Simulation summary

Task: estimate the r²SCAN+rVV10 result for a (010)-oriented Ti2CrCN2 surface (Immm) (d_slab = 8.3 Å).
Answer: work function 3.64 eV

Q: What does hybrid DFT (HSE06) give for a (110)-cut slab of FePd2Zn (~8 Å thick, outermost Zn replaced by Ga)?
A: The work function is 4.45 eV.

Q: What does r²SCAN+D3(BJ) give for a (001)-oriented BiO2 surface (C2/c) (d_slab = 6.6 Å)?
A: The work function is 5.30 eV.

Task: estimate the DFT (PBEsol) result for the (11-20) surface of In2CoNiSb2 (R3m) (4.3 Å film).
Answer: work function 4.39 eV

Q: What does BLYP give for the (010) surface of LaNi2Zn5 (Immm) (10.8 Å film)?
A: The work function is 2.70 eV.

Q: What does hybrid DFT (HSE06) give for a (11-20)-oriented Ti3TaGa2C2 surface (P3m1) (d_slab = 6.1 Å)?
A: The work function is 3.23 eV.

Task: estimate the DFT-LDA result for a (010)-oriented α-RuP4 surface (d_slab = 7.0 Å).
Answer: work function 5.32 eV

Q: What does DFT (PBEsol) give for a (100)-oriented RhCoP surface (P4/nmm) (d_slab = 8.7 Å)?
A: The work function is 5.03 eV.

Task: estimate the DFT (r2SCAN) result for a (11-20)-oriented SrPtAl2 surface (R-3m) (d_slab = 8.6 Å).
Answer: work function 3.59 eV

Task: estimate the DFT (PBEsol) result for the (110) surface of La3AuGa2 (P4/mmm) (10.6 Å film).
Answer: work function 2.94 eV

Task: estimate the DFT (r2SCAN) result for a (11-20)-oriented LuScO2 surface (R-3m) (d_slab = 6.9 Å).
Answer: work function 2.58 eV

Q: What does HSEsol give for a (110)-oriented Ru2Ir3Zn surface (P4/mmm) (d_slab = 7.6 Å)?
A: The work function is 5.33 eV.

Task: estimate the HISS result for the (110) surface of Au5Zn4Al (P4/mmm) (6.7 Å film).
Answer: work function 4.76 eV

Q: What does DFT (PBEsol) give for a (101)-cut slab of Ca5Ag4Zn (≈7-Å-thick layer, film plane {510} in the underlying cubic frame, outermost Ag exchanged for Au)?
A: The work function is 3.31 eV.

Q: What does AM05 give for a (100)-oriented HfCuSiAs surface (P4/nmm) (d_slab = 5.4 Å)?
A: The work function is 4.47 eV.

Task: estimate the DFT (PBEsol) result for a (110)-cut slab of VFe2Pt3 (~8 Å thick ({110} of the parent tetragonal lattice)) (remark: doubtful).
Answer: work function 4.93 eV